Simulation summary

Q: What does LDA give for Sr2SnTiO6 [P4/mmm]?
A: The mean atomic volume is 12.4 Å3/atom.

Task: estimate the PBE result for MgAl2S2Se2 [I41md] (+1.2% biaxial strain in the (001) plane).
Answer: calculated minimum direct energy gap 1.804 eV

Q: What does HSE06@PBE give for Cd2SeS [Pmn21] (+0.5% biaxial strain in the (001) plane)?
A: The calculated energy gap is 1.45 eV.

Q: What does PBE give for Li4FeF7 [F-43m]?
A: The mean atomic volume is 12.3 Å3/atom.

Q: What does PBEsol give for an atomically thin sheet of HfPtSe3Te (-0.8% biaxial strain in its plane)?
A: The mean nearest-neighbour distance is 2.568 Å, the vertical distance between the top and bottom atoms is 3.771 Å, the minimum first-shell distance around Se is 2.510 Å and the longest Se–neighbour distance in the first coordination sphere is 2.717 Å.

Q: What does LDA give for Li6CdCl8 [Fm-3m]?
A: The calculated minimum direct energy gap is 4.004 eV.

Task: estimate the LAK result for Ba2InNbO6 [Fm-3m].
Answer: mean atomic volume 14.9 Å3/atom

Task: estimate the PET-OMat-S (machine-learned potential) result for RuCoNiSi6 [P3m1] (-1% uniaxial strain along [11-20]).
Answer: mean atomic volume 13.7 Å3/atom

Q: What does optB86b-vdW give for KMgLuH6 [P3m1]?
A: The harmonic average of the effective mass of holes over crystal directions is 0.382 m_e.

Task: estimate the LDA result for defect chalcopyrite HgGa2Se4 [I-4] (+2% biaxial strain in the (001) plane).
Answer: calculated minimum direct energy gap 0.786 eV
When unstrained HgGa2Se4 (thiogallate, I-4) is measured, the smallest direct gap is 1.95 eV (300 K, optical).

Task: estimate the TPSS result for ordered Si2.5Ge0.5N4 [Pm].
Answer: calculated minimum direct energy gap 4.383 eV

Q: What does MACE-MPA-0+D3(BJ) (machine-learned potential) give for La3Sc2N5 [C2/m] (remark: without LO-TO splitting)?
A: The highest optical phonon frequency at Γ is 493 cm-1.

Q: What does PET-MAD-S 1.6 (machine-learned potential) give for Sc2NF2Br [P-6m2]?
A: The elastic stiffness constant C44 is 29.38 GPa.

Task: estimate the rev-vdW-DF2 result for WCrO6 [P21/m] (+3% biaxial strain in the (001) plane, other dimensions held).
Answer: calculated minimum direct energy gap 1.484 eV

Q: What does PET-OMAD-S+D3(BJ) (machine-learned potential) give for BiSb3Se3Te3 [R3m]?
A: The lowest optical-branch frequency at the BZ center (negative for an imaginary mode) is 26.45 cm-1.

Q: What does PBEsol give for Fe3Co5 [Amm2] (-2.4% biaxial strain in the (001) plane) (remark: doubtful)?
A: The total magnetic moment per atom is 1.80 μB per atom.